First-principles data

r2SCAN meta-GGA gives GaPt2MgBa (space group No. 119) a permittivity at 633 nm (ε1) of -6.6 and a permittivity at 633 nm (ε2) of 13.
r2SCAN meta-GGA predicts that Co4ZrCaP4 (space group No. 123) has a permittivity at 633 nm (ε1) of 2.2 and a permittivity at 633 nm (ε2) of 17.